Computed values

crystal; case; functional; remark; result
gaseous Cr(CO)4(PMe3)⁺; quartet, cation of: tetracarbonyl(trimethylphosphine)chromium; ωB97X-D3(BJ); a ground state's spin is unsure; "Cr–C interatomic distance (central atom to ligand) 2.004 Å; Cr–P separation 2.460 Å; minimum C-Cr-C angle 89 degrees; maximum C–Cr–C valence angle 166 degrees; θ_min(C–Cr–P) 96 degrees; largest angle subtended at Cr by C and P 99 degrees"
Zn at the Ir(111)/TiN(111) coincidence interface with N-terminated TiN; one solute atom per 1.02 nm², matched at 16:13 surface cells, rotated by 13.9°, TiN strained by 0.8% and 0.8%; r²SCAN; "not checked against measurements; an idealized interface, with no sites tried inside the TiN"; E_seg,FS (solute, bulk Ir substitutional site to TiN fracture surface, negative if bound) -0.19 eV
amorphous-phase Ga2O3; "Ga atom (with a share of the trapped electrons; neighbours O at 1.87, 1.90 and 1.97 Å; nearest metal Ga at 2.49 Å; 1.63 Å from the defect) at an O vacancy (charge 0; the missing O was bonded to 2 Ga; nearest metals Ga at 1.4 Å, Ga at 1.6 Å, Ga at 2.7 Å, Ga at 3.6 Å and Ga at 3.6 Å)"; r²SCAN ΔSCF; "not checked against measurements; a learned potential made the glass"; Ga 2p core-level binding energy shift relative to the Ga average in the defect-free film -0.31 eV
amorphous GaZnO_x (Ga/Zn = 2/1); O atom (bonded to 2 Ga and 1 Zn at 1.80 to 1.99 Å), defect-free, quenched sample 6; r²SCAN; "such values missed their lab check; a learned potential made the glass"; "oxygen-17 quadrupolar coupling C_Q 4.65 MHz; η_Q 0.87"
the gas-phase protolysis InHF2 + H2 → InH2F + HF; -; transition-state theory with Eckart tunneling on PW6B95-D3(BJ)//ωB97X-D3(BJ); the same calculation in ωB97M-V missed its lab check on rates; "decadic logarithm of the reaction rate constant in cm³ per molecule per second at 100 °C in the high-pressure limit -22.9; decadic logarithm of the reaction rate constant in cm³ per molecule per second at 200 °C in the high-pressure limit -20.5; decadic logarithm of the reaction rate constant in cm³ per molecule per second at 300 °C in the high-pressure limit -19.0; decadic logarithm of the reaction rate constant in cm³ per molecule per second at 400 °C in the high-pressure limit -17.8"
polar orthorhombic (Pca21) Hf0.25Zr0.75O2 with Sc on 12.5% of the cation sites and compensating vacancies on 3.12% of the O sites; stress-free, one quasi-random Zr21Hf7Sc4O62 cell, uniform polarization reversal with oxygen crossing the cation planes, through Pbcm; r²SCAN+rVV10; -; "mean anion–cation relative displacement 0.792 Å; effective charge of an anion over its travel -2.01 e"
amorphous InZnO_x (In/Zn = 1/2); "O atom (bonded to 3 In and 1 Zn; 2.26 Å from the defect) at interstitial H (charge +1; as a hydroxyl; nearest metals In at 2.5 Å, In at 2.5 Å, In at 2.6 Å, In at 2.7 Å and In at 3.5 Å)"; r²SCAN; "not checked against measurements; a learned potential made the glass; includes a lasting rearrangement of the glass; without the cell's charged background, about 0.2 eV higher per unit of positive charge; with the core hole its sign may differ"; "O 1s binding energy shift in the initial-state approximation, relative to the O mean in the pristine film 0.10 eV; initial-state O 1s core-level binding energy shift relative to the same atom in the defect-free structure 0.11 eV"
post-reaction complex of the gas-phase protolysis NiCl2 + HBr → NiBrCl + HCl; triplet; ωB97X-D3(BJ); -; "H-Cl bond distance (bond that forms during the reaction) 1.29 Å; Mayer bond order of the H–Cl bond formed in the reaction 0.94"